CaNiSi2O6 [C2/c] | r2SCAN+U | magnetic moment 0.00 μB per atom
AlBe6LiS16Zn8 [P1] | r2SCAN+rVV10 | magnetic moment 0.00 μB per atom
BiHO6Se2 [Cc] | r2SCAN+rVV10 | magnetic moment 0.00 μB per atom
Ag3TaTe4 [P-43m] | SCAN | magnetic moment 0.00 μB per atom
B9Li2N9Se8Sn4 [P3m1] | r2SCAN+rVV10 | magnetic moment 0.00 μB per atom
DyK3O6Sc2 [P63/mcm] | HSE06 hybrid DFT (remark: 4f moments left out) | magnetic moment 0.00 μB per atom
Ga7MoO28Si8 [P1] | r2SCAN meta-GGA | magnetic moment 0.00 μB per atom
Al7AsCdMn12O48Si11 [P1] | r2SCAN+U (remark: the magnetic order is undecided) | magnetic moment 0.12 μB per atom
Ba2Nb4O13Sr2Ti2 [Fmm2] | r2SCAN meta-GGA | magnetic moment 0.00 μB per atom
Be2GeO4 [P-1] | r2SCAN meta-GGA | magnetic moment 0.00 μB per atom
Cd2FN [I41/amd] | r2SCAN+rVV10 | magnetic moment 0.00 μB per atom
AsN50Ta29 [Cm] | r2SCAN meta-GGA | magnetic moment 0.00 μB per atom
η-Hf4Ni2O | r2SCAN meta-GGA | magnetic moment 0.00 μB per atom
Mg2N5Zr3 [C2/m] | OFR2 | magnetic moment 0.00 μB per atom
AlBr6Ir [C2] | r2SCAN+rVV10 | magnetic moment 0.00 μB per atom
La2O3SSr [R3m] | r2SCAN meta-GGA | magnetic moment 0.00 μB per atom
C4HfSc2Ti2 [C2/m] | r2SCAN meta-GGA (remark: the magnetic order is undecided) | magnetic moment 0.08 μB per atom
BaW4N5 [P4/mmm] | r2SCAN+rVV10 | magnetic moment 0.00 μB per atom
GeH2O3 [P21] | r2SCAN+rVV10 | magnetic moment 0.00 μB per atom
La5O18Sc3Ti3 [P-1] | r2SCAN meta-GGA | magnetic moment 0.00 μB per atom
As2BaCdZn [Cmme] | r2SCAN+rVV10 | magnetic moment 0.00 μB per atom
As4KRh4Sr [Cmmm] | r2SCAN meta-GGA | magnetic moment 0.00 μB per atom
Pt5Cd3 [I4/mmm] | r2SCAN meta-GGA | magnetic moment 0.00 μB per atom
SrSiP2 [C2/c] | r2SCAN meta-GGA | magnetic moment 0.00 μB per atom
FePd [C2/m] | r2SCAN meta-GGA | magnetic moment 1.68 μB per atom [experiment: FePd (disordered fcc, Fm-3m): saturation moment per atom = 1.5 μB (298 K, atomically disordered)]
YCoC [P42/mmc] | r2SCAN meta-GGA | magnetic moment 0.00 μB per atom
In5MgNb6O24 [P-1] | r2SCAN meta-GGA (remark: the magnetic order is undecided) | magnetic moment 0.03 μB per atom
Cu3O6Ru [R-3] | r2SCAN meta-GGA | magnetic moment 0.10 μB per atom
IKO16Sr7TeV4 [Cm] | r2SCAN meta-GGA | magnetic moment 0.00 μB per atom
Fe2NiPd [Pmma] | r2SCAN meta-GGA | magnetic moment 1.70 μB per atom
O8Zr15 [P31m] | r2SCAN meta-GGA (remark: the magnetic order is undecided) | magnetic moment 0.04 μB per atom
BeSe2Zn [I-42d] | r2SCAN meta-GGA | magnetic moment 0.00 μB per atom